{"compound": "MgAl2O4 spinel", "space_group": "Fd-3m", "system": "interstitial Mo", "method": "DD-RSH-CAM", "remark": "this charge state isn't settled", "distance from the Mo atom to its nearest neighbour, O (charge +6) [Å]": 1.78, "distance from the Mo atom to its nearest neighbour, O (charge +5) [Å]": 1.79, "distance from the Mo atom to its nearest neighbour, O (charge +4) [Å]": 1.97, "distance from the Mo atom to its nearest neighbour, O (charge +3) [Å]": 2.03, "distance from the Mo atom to its nearest neighbour, O (charge +2) [Å]": 2.10, "distance from the Mo atom to its nearest neighbour, O (charge +1) [Å]": 2.15}